Simulation summary

1. Al₀.₈₃Sc₀.₁₇N in the flat-layer P6_3/mmc-type hexagonal structure (planarity imposed), 8.33% of cation sites occupied by La, fully relaxed Al₃₆Sc₈La₄N₄₈ supercell, one special quasi-random structure: r2SCAN+rVV10 (remark: not checked against measurements) ΔE vs. wurtzite (B4) 209.5 meV per formula unit
2. gas-phase adduct of RhCl₃ with SiH₄ preceding oxidative addition to form RhH(SiH₃)Cl₃, spin multiplicity 1: ωB97M-V//ωB97X-D3(BJ) (remark: not checked against measurements; a ground state's spin is unsure) ΔH_298 with respect to the isolated reactants -52.4 kJ mol⁻¹
3. gallium–strontium neutral-atom pair in isolation, for the lowest-energy unrestricted determinant found: scalar-relativistic r2SCAN expectation value of the total spin-squared operator S² at r = 0.25 Å 3.75, expectation value of the total spin-squared operator S² at r = 0.3 Å 0.75, expectation value of the total spin-squared operator S² at r = 0.35 Å 0.75, expectation value of the total spin-squared operator S² at r = 0.4 Å 0.75, expectation value of the total spin-squared operator S² at r = 0.45 Å 0.76, expectation value of the total spin-squared operator S² at r = 0.5 Å 0.76
4. gas-phase reaction TiCl3(NHiPr) → TiHCl3 + HN=CMe2: CCSD(T)//PBE0-D3(BJ) (remark: not checked against measurements; the saddle lies below the separated products) one-step activation enthalpy at 298 K 176.1 kJ mol⁻¹
5. Cu (111), bare, reaction nPrCOOH → C4H7O2* + H* (by C-H scission; nPrCOOH = butanoic acid), slab cell with a surface area of 0.88 nm²: rev-vdW-DF2//r2SCAN+rVV10 (remark: r2SCAN+rVV10 missed its lab check on barriers) activation barrier from the adsorbed state 1.41 eV, TS energy relative to separated reactants 0.83 eV
6. (0001) surface of β-Si₃N₄ covered by 6.0 NH₂ and 6.0 NH per nm², reaction N-H* + SiCl4 → N-SiCl3* + HCl (first ligand exchange), lateral cell area of 1.50 nm²: rev-vdW-DF2//r2SCAN+rVV10 (remark: r2SCAN+rVV10 missed its lab check on barriers; a lower path may exist) activation energy from the adsorbed state 0.21 eV, transition state energy with respect to the isolated reactants -0.15 eV, reverse barrier from an intermediate 0.08 eV, overall barrier height, largest energy difference between any state and a later, higher one, counting desorption 0.21 eV
7. CHCHCHC adsorbed on the Ru(0001) surface precovered with 9.8 × 10^14 O atoms/cm², lateral cell area: 1.02 nm²: rev-vdW-DF2 d(C_ads–Ru_surf), shortest 1.94 Å, longest C-C bond length in the adsorbate 1.44 Å, max. C-H bond length (adsorbate) 1.10 Å
8. 4-layer stack of BN in Ab Bc Ca Ab stacking, stacking written from the bottom layer up, anion sites capitalized: HSE06-D3(BJ) on r2SCAN+rVV10 geometries (remark: not checked against measurements) potential step (top vacuum minus bottom vacuum) 343.3 mV, 2D sheet polarization normal to the plane (positive toward the top) 3.040 pC/m
9. vacancy-compensated Gd-doped Pca2₁ ZrO₂, Gd on 6.25% of cation sites and vacancies on 1.56% of O sites, at zero stress, single quasirandom Zr₃₀Gd₂O₆₃ supercell without domain walls, tensor axes: 1 long axis, 3 along P (P = 0 in fluorite): r2SCAN+rVV10 (remark: not checked against measurements) piezoelectric tensor component d33 -2.0 pm/V, piezoelectric tensor component d31 0.2 pm/V, piezoelectric tensor component d32 -3.9 pm/V, piezoelectric tensor component d15 -0.4 pm/V, piezoelectric tensor component d24 11.3 pm/V, clamped-film piezoelectric coefficient d33,f along c -3.26 pm/V
10. 4H-CSi, Hᵢ-V_{C}, 4H polytype, charge 0, spin 1/2, on the quasi-cubic site of C, about Cs symmetry, nucleus: Si with 4 C at 1.88 to 1.91 Å, 6.25 Å from the atom with the most spin: PBEsol on HSE06 geometries Voronoi atomic spin population ρ 0.015 electrons
11. vacancy-compensated La-doped Pca2₁ HfO₂, La on 6.25% of cation sites and vacancies on 1.56% of O sites, (111) thin film under 0% biaxial strain, one quasirandom Hf₃₀La₂O₆₃ supercell: DFT-PBEsol (remark: not checked against measurements) mean static dielectric constant at fixed strain 23.4, out-of-plane static relative permittivity of the film, strain-clamped 23.5, direction-averaged optical permittivity 5.11, ε_11^S (static, a = long axis) 20.9, κ along b (static, fixed strain) 25.1, static dielectric tensor component ε_33 at fixed strain, with 3 along the polar axis c 24.1
12. surface of dried amorphous SiO₂, with exposed Si atoms under strain and 1.4 free OH per square nanometre, C atom (bonded to 3 H and C) of intact adsorbed BuNH2, surface coverage 0.69 nm⁻²: HSE06 ΔSCF on r2SCAN+rVV10 geometries (remark: not checked against measurements; one small patch, and a learned potential made the glass; the surface is metastable, as it has a lower form) core-level C 1s binding-energy shift (relative to C bonded to 3 H and C in gaseous BuNH2) -0.15 eV
13. gas-phase reaction PCl2(NH2) → PCl2 + NH2: PBE0-D3(BJ) P-N bond length to the leaving ligand in the reactant 1.663 Å, total bond order to the leaving ligand (Wiberg-Mayer analysis) 1.03, relaxed force constant of the bond that breaks 403 N/m, net Bader charge on the leaving group in the reactant -0.67 e, bond snapping energy (electronic, unrelaxed fragments) 354 kJ mol⁻¹
14. atomic O adsorbed on fluorinated rutile TiO2(110), with 5.2 terminal F and 5.2 bridging F per nm², coverage of 0.87 nm⁻²: r2SCAN+rVV10 (remark: the surface is metastable, as it has a lower form) adsorption-induced deformation energy of the surface 1.45 eV, ΔE_int of the deformed adsorbate and slab -2.80 eV, nonlocal dispersion component of E_ads -0.15 eV, adsorption ΔZPE 0.10 eV, highest harmonic wavenumber of the adsorbate 959 cm⁻¹
15. rutile TiO2 with 1 Ca for Ti and 1 O vacancy in 16 formula units, lowest arrangement found, stress-free, space group Fmm2, the ideal rutile cell's axes a ≤ b: DFT-PBEsol (remark: the same calculation in PBEsol on the r2SCAN+rVV10 structure missed its lab check; the rutile cell can't hold a distortion that may lower it) electronic dielectric constant along a 6.40, bb component of the electronic dielectric tensor 6.40, optical permittivity ε_∞ along c 7.58
16. interstitial H in amorphous Ga-Zn oxide (Ga:Zn = 5:1): HSE06 (relaxed in HSE06) (remark: a learned potential made the glass; the activation energy is too high, to judge by measurements) sample-to-sample standard deviation of the long-range migration barrier out of the deepest site, charge state +1 0.31 eV